First-principles data

| crystal | system | method | remark | result |
|---|---|---|---|---|
| adsorbate-free CoSi2(111) cut to expose an intact Si-Co-Si sandwich layer | C atom (bonded to 3 H and Al; one of 2 alike) of intact adsorbed AlMe2(OiPr), coverage 0.91 per nm² | r2SCAN on r2SCAN+rVV10 geometries | at best metastable, as a reacted form is lower | Q_Bader of C (ground state) -0.74 e; Bader charge on C in the core-hole state, including the charge of the hole -1.36 e; Bader electrons gained by the adsorbate upon core-hole creation (overestimates the charge transfer) 0.37 |
| H2O adsorbed on chlorinated rutile TiO2(110), with 2.6 terminal Cl and 2.6 bridging Cl per nm² | coverage 0.87 per nm², intact | r2SCAN+rVV10 | - | net Bader charge of the adsorbate 0.05 e; vacuum-level change caused by the adsorbate -0.18 eV |